Within PBE0-D3(BJ)//ωB97X-D3(BJ), the gas-phase dissociation HfCp(OH)2 → HfCp(OH) + OH (remark: not checked against measurements) is found to have a bond dissociation energy at 0 K of 5.45 eV.
A P dopant on an O site (P_O) in periclase (magnesium oxide) (total spin moment of 2 μB in the +1 charge state and 1 μB in the 0 charge state) was studied in hybrid DFT (HSE06) (remark: the carrier changes its orbital on the way; such barriers missed their lab check, and real ones can be far lower), where its Marcus capture barrier (hole capture at charge 0) equals 0.29 eV.